Al₆Ga₂La (#123) was studied in DFT-r2SCAN, where its perceptual lightness L* equals 89, its CIE 1976 a* coordinate equals 0.00, its yellowness (b*) equals -1 and its colour coordinate C* (CIELAB) equals 1.